First-principles data

bare monoclinic HfO2(-111), recoil ejection of Hf from the surface, kick 25° from the outward normal at a random open azimuth to the Hf atom, which has 6 Hf-O bonds to the surface and lies 0.91 Å below the highest atom, 1.31 nm² cell at 0 K, one trajectory after a recoil of 28.91 eV, the departing fragment being the kicked atoms with any ligands that hung on them, less any that have broken away
functional: r²SCAN molecular dynamics
remark: may be off, as the trajectory didn't conserve energy well
surface-ward force on the departing fragment at 94.41 fs: 4.14 eV/Å
surface-ward force on the departing fragment at 120 fs: 0.69 eV/Å
surface-ward force on the departing fragment at 152.74 fs: -1.68 eV/Å
surface-ward force on the departing fragment at 186.73 fs: -3.80 eV/Å
surface-ward force on the departing fragment at 218.57 fs: 1.81 eV/Å
surface-ward force on the departing fragment at 260.73 fs: -2.96 eV/Å